Compound  Space group  System  Method  Remark  Substitutional energy [eV]
sulphotsumoite (Bi₃Te₂S)  -  Li-on-Bi substitution (next to 6 Te), 1 in 18  r²SCAN  doubtful: it includes the strain energy of another functional's geometry  -0.9
W2N  P63/mmc  S substituting for N, 1 in 8  HSE06  -  1.8
Mg₃In₂Sn₃  P-1  Cd-on-Sn substitution (next to 4 In, 6 Mg and 2 Sn), 1 in 12  HSE06  doubtful: the cells may differ in a second way, such as a distortion that only some of them made, so their differences needn't come from the stated change  -0.1
Ba₂Pd₃Ga₄Sn  C222  Al-on-Ga substitution (site 1 of 3), 1 in 12  PBEsol  -  0.0
Rh₂CuSi  Fm-3m  Zn-on-Cu substitution, 1 in 8  r2SCAN+rVV10  -  -0.7
GaAl3N3P  Cm  Si substituting for Al (site 3 of 6), 1 in 12  r²SCAN  -  2.5
ordered Cd₀.₅Hg₀.₅Se₀.₂₅Te₀.₇₅  Pm  Ag-on-Cd substitution (next to 1 Se and 3 Te), 1 in 8  WC  doubtful: it includes the strain energy of another functional's geometry  1.3
La₅Ir₂Sn  Fmmm  Pb-on-Sn substitution, 1 in 4  r²SCAN  -  0.2